Calculated properties

Task: estimate the r2SCAN result for orthorhombic CsCaHfF7 (Cmcm, No. 63).
Answer: calculated bandgap 7.55 eV

Q: What does PBEsol give for BN: monolayer hexagonal BN with 3 Si added, structure e5ae1c?
A: The E − E_initial is -0.95 eV.

Q: What does r2SCAN+rVV10 give for tetragonal Ra3In2O5I2 (I4/mmm, No. 139)?
A: The atomic volume is 22.6 Å³/atom.

Task: estimate the r2SCAN+rVV10 result for Hg2ScTaO6 (R-3).
Answer: atomic volume 12.4 Å³/atom

Task: estimate the r2SCAN result for the NiO-on-MgO stack supported on the (100) surface of silver.
Answer: work function 3.87 eV, ordering energy E_order 107 meV, film stress–thickness product 4.34 N/m and separation work 0.601 J m⁻²

Q: What does r2SCAN give for hexagonal WReB4 (P-6m2, No. 187)?
A: The density is 12.32 g cm⁻³, the E_hull (compound itself excluded from the hull) is 17 meV atom⁻¹, the cohesive energy is 7.07 eV atom⁻¹ and the N(E_F) is 0.26 per eV per atom.

Q: What does r2SCAN give for tetragonal ZrCu2 (I4/mmm, No. 139)?
A: The magnetic moment per atom is 0.00 μ_B/atom.

Task: estimate the PET-MAD, by classical dynamics result for trigonal caesium hexafluorohafnate (P-3m1, No. 164) (element: F, temperature: 800, vacancies: 0) (remark: an upper limit).
Answer: log10 of the F tracer diffusivity D* (or its upper limit) from 800 K MD simulations of the pristine crystal with a universal ML force field -8.32 cm²/s and decimal logarithm of the perfect-crystal fluorine-ion conductivity at 800 K (universal-potential molecular dynamics, estimate or upper limit) -3.47 S/cm